Computed values

[RPBE+D3] Al3Ag (space group Pm-3m): DOS within ~0.2 eV of E_F = 0.346 states/eV per atom, average v_F = 12.97 10⁵ m/s
[DFT-r2SCAN] 1T-TiTe2 (space group P-3m1), sheet, 3 layers: DOS within ~0.2 eV of E_F = 0.396 states/eV per atom